Calculated properties

CaLa2Pd9 in P4/mmm / r2SCAN / ħω_p: 3.91 eV / Fermi-surface rms average of v_F: 5.76 ×10⁵ m/s / product of resistivity and mean free path: 19.5 ×10⁻¹⁶ Ω m² / lowest free-carrier plasma energy: 3.73 eV / maximum plasma frequency: 4.00 eV / resistivity scaling figure of merit ρλ for the best axis: 18.5 ×10⁻¹⁶ Ω m²
BaPuTiO6 in P-31c / r2SCAN+U / Ti 3d electron count per atom (filled states): 1.9 / occupied Ti 3d band centre relative to the VBM: -3.51 eV / O 2p electron count per atom (filled states): 4.7 / occupied O 2p band centre relative to the VBM: -2.78 eV
NbV₅Cr₆ in No. 71 / r2SCAN / m(Nb): -0.32 μ_B
Rb₅TlCl₆ in No. 12 / r2SCAN+rVV10 / effective hole mass 6° away from the [101̄] direction: 4.3 m_e / effective hole mass 6° away from the [101] direction: 7.8 m_e / m*_h,b: 46 m_e